Computed values

formula & symmetry & functional & bulk modulus [GPa] \\
\hline
Al$_{2}$GaZr & I4/mmm, no. 139 & HSE06 hybrid DFT & 110 \\
GaLiS$_{2}$ & I-42d, no. 122 & PET-MAD-S 1.6+D3(BJ) (machine-learned potential) & 49 \\
ordered Mg$_{0.25}$Cd$_{0.75}$S$_{0.5}$Te$_{0.5}$ & Cm, no. 8 & PET-MAD-S 1.6+D3(BJ) (machine-learned potential) & 48 \\
GaNiMg & I4mm, no. 107 & HSE06 hybrid DFT & 83 \\
AuAg2In & I4/mmm & MACE-MPA-0 (machine-learned potential) & 86 \\
ordered Ba$_{0.5}$Sr$_{0.5}$ZnOS & P3m1, no. 156 & GGA-PBEsol & 65 \\
BaMgIn3 & I4mm & PET-OMAD-S (machine-learned potential) & 35 \\
Os$_{2}$LuSi$_{2}$ & I4/mmm, no. 139 & PET-OMAD-S (machine-learned potential) & 173 \\
ordered LaCuGe$_{0.5}$Sn$_{0.5}$ & P-6m2, no. 187 & GGA-PBEsol & 79 \\
ZnBeS$_{2}$ & P-4m2, no. 115 & GGA-PBEsol & 88 \\
BeNaP & P4/nmm, no. 129 & PET-OMAD-S (machine-learned potential) & 52 \\
La2Pd2Ge & Immm & GGA-PBEsol & 94 \\